DFT results

* As2S2Se (R-3m), -0.75% biaxial strain in the (0001) plane: rev-vdW-DF2 (remark: doubtful) reciprocal of the direction-averaged inverse hole effective mass 0.358 mₑ
* CaPb2Hf3O9 (Cmmm): PBEsol (remark: doubtful) reciprocal of the direction-averaged inverse hole effective mass 1.646 mₑ
* trigonal La2GeBr2 (P-3m1, no. 164): LAK reciprocal of the direction-averaged inverse hole effective mass 0.969 mₑ
* orthorhombic C2N2 (Pbca, no. 61): rev-vdW-DF2 reciprocal of the direction-averaged inverse hole effective mass 3.284 mₑ
* tetragonal Al2NaLiSe4 (I-42m, no. 121), on the lattice of LiAgAl2Se4: HSE06 (remark: doubtful) reciprocal of the direction-averaged inverse hole effective mass 1.235 mₑ
* orthorhombic GaY2ScN4 (Cmmm, no. 65): HLE16 reciprocal of the direction-averaged inverse hole effective mass 0.449 mₑ
* trigonal NiRbO6I (P312, no. 149): TASK (remark: doubtful) reciprocal of the direction-averaged inverse hole effective mass 4.385 mₑ
* C3H9ClSi (P21/m), +3.6% shear strain between [001] and [010]: r2SCAN+D3(BJ) (remark: doubtful) reciprocal of the direction-averaged inverse hole effective mass 2.108 mₑ